Simulation summary

Calculations on MgCr3(SO4)6 (R3) with r²SCAN+U yield a bulk elastic modulus of 56 GPa.
With r²SCAN+rVV10 shifted to the HSE06 gap, we obtain for triclinic C$_{24}$H$_{22}$Na$_{2}$O$_{12}$P$_{4}$ (P-1) a long-wavelength refractive index of 1.81, an optical dielectric constant of 3.28, a real part of the complex refractive index at 589 nm of 1.88, a long-wavelength Δn of 0.386, an optical anisotropy Δn (589 nm) of 0.489 and an Abbe number of 15.